Simulation summary

## NbSeI2, nanosheet
HSE06 results
electron affinity (EA): 4.45 eV

## ordered SiAs0.5P0.5, nanosheet, +1% biaxial strain in its plane
AM05 results
electron affinity (EA): 3.74 eV

## WSeTe, nanosheet, +2.4% biaxial strain in its plane
r²SCAN+rVV10 results
electron affinity (EA): 3.94 eV

## InSbTe3, nanosheet, -1.5% biaxial strain in its plane
GGA-PBEsol results
remark: doubtful
electron affinity (EA): 4.51 eV

## HfSeTe, sheet, +1.2% biaxial strain in its plane
r²SCAN results
electron affinity (EA): 4.71 eV

## ordered W0.5Mo0.5S2, nanosheet, +3% uniaxial strain in its plane, at right angles to a shortest lattice vector
TPSS results
electron affinity (EA): 4.19 eV

## CaH2O2, nanosheet, +3% biaxial strain in its plane
PW91 results
electron affinity (EA): 1.32 eV

## ordered BiAsSe0.5S1.5Te, nanosheet
TPSS results
remark: doubtful
electron affinity (EA): 4.91 eV